Simulation summary

amorphous SiO2 with a surface F coverage of 4.1 nm⁻², etch step (*O)SiF3 + HF(g) + NH3(g) → *OH + NH3(g) + SiF4(g) (HF breaking the last Si-O back bond, with NH3 as the proton's relay; once the site has reacted with 2 HF), reaction site: Si, initial bonds to F: 1.56, 1.57 and 1.57 Å, to O: 1.60 Å, bond broken: 1.60 Å, cell area: 1.45 nm² by r2SCAN+rVV10 (remark: one patch of a glass that a learned potential made; one site of one small amorphous model; the saddle covers only a later part of the step; the surface is metastable, as it has a lower form) -> zero-point correction to the transition-state energy (relative to the separated reactants) 0.17 eV
HfO2 (hafnium(IV) oxide) (Pca21, No. 29), V_Hf-H_i associate, charge -1, C1 symmetry, local vibrational mode: the highest of 3, mainly a stretch of O-H by DFT (r2SCAN) -> harmonic wavenumber 3510 cm-1, harmonic wavenumber (D in place of the defect's H) 2555 cm-1, harmonic wavenumber (¹⁸O in place of ¹⁶O at an O 0.98 Å from the defect's H) 3499 cm-1